Simulation summary

When I6In2RbTi (space group P1) is calculated with r2SCAN+U+rVV10, the μ_Ti is 0.99 Bohr magnetons.
When CrNp2S6 (space group P2_1/c) is calculated with r²SCAN, the μ_Cr is 2.44 Bohr magnetons and the μ_Np is 2.90 Bohr magnetons.
We ran r²SCAN on CrFe4Ta (space group P-3m1) and found that its μ_Ta is -0.28 Bohr magnetons and its μ_Cr is -3.46 Bohr magnetons.
When CoLa2Mg4Pd (space group Amm2) is calculated with r²SCAN, the μ_Co is 1.65 Bohr magnetons.
When BaCu2Ni3 (space group P6/mmm) is calculated with r²SCAN, the μ_Ni is 0.26 Bohr magnetons.
When Sr2MnO3Br (space group P4/nmm) is calculated with r2SCAN+U+rVV10, the μ_Mn is 3.35 Bohr magnetons.
When MgCm2VO6 (space group C2/m) is calculated with r2SCAN+U, the μ_V is 0.78 Bohr magnetons.
When Ag2Cl8PbPu (space group P-1) is calculated with r2SCAN+rVV10, the μ_Ag is -0.05 Bohr magnetons and the μ_Pu is 4.03 Bohr magnetons.
When LiPuBr5 (space group C2/c) is calculated with r2SCAN+U, the μ_Pu is 4.05 Bohr magnetons.
We ran r²SCAN on C2EuN2S2 (space group C2/c) and found that its μ_Eu is 6.77 Bohr magnetons.
We ran r²SCAN on BCoPt (space group Fdd2) and found that its μ_Co is 0.87 Bohr magnetons and its μ_B is -0.07 Bohr magnetons.
We ran r²SCAN on Ba4CrPa3O12 (space group Im-3m) and found that its μ_Cr is 2.54 Bohr magnetons and its μ_Pa is -0.48 Bohr magnetons.